Simulation summary

We ran PET-OMat-S (machine-learned potential) on RuIr(10-10) surface (space group P-3m1, trigonal) (7.0 Å thin film) and found that its surface formation energy is 2.67 J/m².
When the neutral O_i defect in NaAgF4 (space group I4/mcm, tetragonal) (24-atom cell, chemical potentials of the pure elements) is calculated with TM (remark: doubtful: it includes the strain energy of another functional's geometry), the energy of formation is 1.98 eV.
We ran HSE06 on the H_O defect (site 3 of 3) in Ta2Cr2O11 (space group R-3m, rhombohedral) (substitution level 1/22) and found that its calculated HOMO-LUMO gap is 1.997 eV and its total magnetization of the cell is 1 μB.
When Cr3GaC (space group Cmcm, orthorhombic) is calculated with PBEsol+DMFT, the max. long-lived d moment (PM state) is 0.441 μB and the largest instantaneous d-shell magnetic moment is 2.040 μB.
When Ga5P4Sb (space group I-4, tetragonal) is calculated with PBEsol (remark: without LO-TO splitting), the top zone-centre optical mode is 375 cm⁻¹.
We ran HISS on the Ga_Co defect (next to 1 Cu, 1 In and 6 Sb) in In3Cu2Co2Sb3 (space group P3m1, trigonal) (substitution level 1/6) and found that its electronic density of states near the Fermi level (within about 0.4 eV) is 0.303 states/eV per atom.
When Ta3Mn3Co3Al2Ga (space group Imm2) is calculated with HSE06 (remark: doubtful: it includes the strain energy of another functional's geometry), the TaMnCoGa–TaMnCoAl mixing energy (F-43m endmembers as reference) is -0.955 meV per atom.
When Ca3Zn4(0 1 0) surface (space group Immm, orthorhombic) (4.4 Å thin film) is calculated with TM (remark: doubtful: it includes the strain energy of another functional's geometry), the surface formation energy is 0.93 J/m².
We ran r²SCAN+rVV10 on the Bi_Co defect in double perovskite La2CoPtO6 (substitution level 1/4) and found that its calculated width of the largest electronic gap close to E_F is 0.290 eV and its calculated HOMO-LUMO gap is 0.000 eV.
When Fe2Ge(10-10) surface (space group P-62m, hexagonal) (17.1 Å thin film) is calculated with r2SCAN, the average nearest-neighbor distance ⟨d_NN⟩ is 2.428 Å, the height difference between the highest and lowest nuclei in the film is 15.88 Å and the shortest interatomic distance is 2.331 Å.
When a 2D slab of cobalt(II) selenide (space group R-3m, rhombohedral) (1-layer) is calculated with rMS-RPBEl, the electronic density of states near the Fermi level (within about 0.2 eV) is 0.810 states/eV per atom.
We ran optB86b-vdW on the Bi_Te defect (site 3 of 8) in HfZr2PtTe8 (space group P3m1, trigonal) (substitution level 1/32) (remark: doubtful: it includes the strain energy of another functional's geometry) and found that its substitutional energy is 1.47 eV.